Calculated properties

At the DFT-r2SCAN level, Mn diffusion along the coincidence interface of Ru(0001) with β-Si3N4(0001) (25:3 coincidence cell, rotation angle 30°, Si3N4 strained by 2.6% and 2.6%) (remark: this method missed its lab check; an idealized interface) shows a migration barrier of the pair of substitutional Mn and a vacancy on Ru sites (along [2-1-10]) of 2.39 eV, a migration barrier of the pair of substitutional Mn and a vacancy on Ru sites (along [01-10]) of 2.39 eV, a migration barrier of the Mn interstitial or interstitialcy (along [2-1-10]) of 2.63 eV and a migration barrier of the Mn interstitial or interstitialcy (along [01-10]) of 2.63 eV.